Simulation summary

amorphous In-Ga-Zn oxide (In:Ga:Zn = 5:1:6), Zn atom (bonded to 4 O at 2.00 to 2.07 Å), defect-free, quenched sample 5 by HSE06 on r2SCAN geometries (remark: such values missed their lab check; a learned potential made the glass) -> C_Q (e²qQ/h) of ⁶⁷Zn 32.0 MHz
amorphous InZnO_x (In/Zn = 1/5), Zn atom (bonded to 4 O; 2.70 Å from the defect) at interstitial H (charge -1; as a hydroxyl; nearest metals Zn at 2.4 Å, Zn at 2.4 Å, Zn at 2.7 Å, Zn at 2.7 Å and Zn at 3.0 Å) by LAK on r2SCAN geometries (remark: such values missed their lab check; a learned potential made the glass; it may ionize in a larger cell; metals trap two of the electrons, and in HSE06 such forms are almost never as stable as charge +1; includes a lasting rearrangement of the glass) -> C_Q (e²qQ/h) of ⁶⁷Zn 26.0 MHz
amorphous GaZnO_x (Ga/Zn = 1/1), Zn atom (bonded to 3 O; to 4 O without the defect; 2.33 Å from the defect) at an O vacancy holding one H (charge -1; as H on metal; the missing O was bonded to 1 Ga and 2 Zn; nearest metals Ga at 1.7 Å, Zn at 2.0 Å, Zn at 2.3 Å, Zn at 2.8 Å and Ga at 3.6 Å) by LAK on r2SCAN geometries (remark: such values missed their lab check; a learned potential made the glass; it may ionize in a larger cell; metals trap two of the electrons) -> C_Q (e²qQ/h) of ⁶⁷Zn 45.6 MHz
amorphous GaZnO_x (Ga/Zn = 1/2), Zn atom (bonded to 4 O; 3.35 Å from the defect) at an O vacancy holding one H (charge -1; as H on metal; the missing O was bonded to 2 Ga and 1 Zn; nearest metals Zn at 1.8 Å, Ga at 1.9 Å, Ga at 2.1 Å, Zn at 2.7 Å and Ga at 3.4 Å) by HSE06 on r2SCAN geometries (remark: such values missed their lab check; a learned potential made the glass; metals trap two of the electrons, and in HSE06 such forms are almost never as stable as charge +1) -> C_Q (e²qQ/h) of ⁶⁷Zn -15.9 MHz